We ran r2SCAN on an O atom (bonded to 1 Ga and 3 Zn; 3.64 Å from the defect) at an O vacancy holding two H (charge +2; as one H on metal and a hydroxyl; the missing O was bonded to 1 Ga and 2 Zn; nearest metals Ga at 2.1 Å, Zn at 2.2 Å, Zn at 2.5 Å, Zn at 3.3 Å and Ga at 3.9 Å) in low-density a-InGaZnO4 (ρ = 5.53 g/cm³) (remark: such values missed their lab check; a learned potential made the glass) and found that its ¹⁷O quadrupole coupling C_Q (eQV_zz/h) is 2.00 MHz and its EFG tensor asymmetry is 0.61.

When an O atom (neighbours In at 2.03 Å (which has 4 O), Zn at 2.13 Å (4 O), Zn at 2.13 Å (4 O), In at 2.44 Å (6 O); 2.6 Å from the defect) at an O vacancy holding one H (charge +1; as H on metal; the missing O was bonded to 3 In and 1 Zn; nearest metals Zn at 1.9 Å, In at 2.2 Å, In at 2.3 Å, In at 2.7 Å and Zn at 3.6 Å) in amorphous mixed oxide of indium, gallium and zinc in the atomic proportions 1:1:2 is calculated with r2SCAN (remark: such values missed their lab check; a learned potential made the glass; includes a lasting rearrangement of the glass), the ¹⁷O quadrupole coupling C_Q (eQV_zz/h) is -3.45 MHz and the EFG tensor asymmetry is 0.36.

We ran HSE06 on r2SCAN geometries on an O atom (bonded to 1 In, 1 Ga and 2 Zn; 2.61 Å from the defect) at an O vacancy holding two H (charge 0; as two H on metals; the missing O was bonded to 3 In and 1 Ga; nearest metals Ga at 1.9 Å, In at 2.3 Å, In at 2.3 Å, In at 2.4 Å and In at 3.5 Å) in amorphous mixed oxide of indium, gallium and zinc in the atomic proportions 5:1:3 (remark: such values missed their lab check; a learned potential made the glass) and found that its ¹⁷O quadrupole coupling C_Q (eQV_zz/h) is 3.46 MHz.